DFT results

1. (C3AsN3F8)3(C3AsN3IF7) (P1), (0 1 1) face: r²SCAN+rVV10 surface energy 0.11 J/m2